Computed values

Ba3NbP3O (Pnma)
functional: r2SCAN+rVV10
1D u_rms(Ba) at 298 K: 0.109 Å
1D u_rms(Nb) at 298 K: 0.089 Å
1D u_rms(P) at 298 K: 0.113 Å
1D u_rms(O) at 298 K: 0.103 Å

BiTe (bismuth monotelluride) (No. 164)
functional: r2SCAN+SOC
remark: The undoped crystal's own electrons and holes change the coefficient by 10 μV/K or more up to 10²⁰ per cm³ at 300 K, up to 10²⁰ at 600 K and up to 10²⁰ at 900 K, and the second set's often at heavier doping and lower temperature too. Those values, of which some even have their sign reversed, hang on the overlap, and on giving electrons and holes the same relaxation time. r2SCAN can close a real gap. HSE06 gives these bands no gap
intrinsic carrier density at 300 K: 2.8e+19 cm⁻³
intrinsic carrier density at 600 K: 7.1e+19 cm⁻³
intrinsic carrier density at 900 K: 1.3e+20 cm⁻³

Cs7Au5O2 (Immm)
functional: r2SCAN+SOC
remark: The undoped crystal's own electrons and holes change the coefficient by 10 μV/K or more up to 10¹⁹ per cm³ at 900 K, and the second set's often at heavier doping and lower temperature too. Those values, of which some even have their sign reversed, hang on the gap, and on giving electrons and holes the same relaxation time. r2SCAN usually makes a gap too narrow. HSE06 gives these bands a gap of 1.71 eV
Seebeck coefficient S of the undoped material at 600 K: -721 μV K⁻¹
Seebeck coefficient S of the undoped material at 900 K: -533 μV K⁻¹

Cd2SnSiAs4 (No. 82)
functional: r2SCAN+rVV10 and r2SCAN
k²_max (thickness-shear mode): 0.4 %
highest e_31,f under substrate clamping: 0.15 C m⁻²
energy harvesting figure of merit in the optimum orientation: 0.2 GPa